First-principles data

r2SCAN predicts that RbAsBrF3 in P-1, triclinic has a calculated band gap of 4.51 eV. HSE06 predicts that C10H12Cl2N2Si in C2/c has a calculated band gap of 4.57 eV. r²SCAN+rVV10 gives Tl2LiGeCl5 in Cmc21, orthorhombic a calculated band gap of 2.86 eV. r2SCAN gives AlAg6Ca12 in Im-3, cubic a calculated band gap of 0.00 eV. HSE06 gives NpCs2O2S2 in C2/m, monoclinic a calculated band gap of 2.16 eV. HSE06 gives Bi2OSF2 in Pmc21, orthorhombic a calculated band gap of 3.37 eV. HSE06 predicts that AlMnNd3S7 in P63, hexagonal (remark: 4f levels left out) has a calculated band gap of 2.88 eV. HSE06 predicts that Fe5Gd3O12 in Ia-3d, cubic has a calculated band gap of 3.17 eV. HSE06 gives C8H15F3N4O4 in P21, monoclinic a calculated band gap of 6.57 eV. r²SCAN+U predicts that MoTaCa2O6 in P21/c, monoclinic has a calculated band gap of 2.54 eV. HSE06 gives In4Ni15Si in P4/mmm, tetragonal a calculated band gap of 0.00 eV. r2SCAN gives AgCrTiSe4 in Ima2 a calculated band gap of 0.22 eV.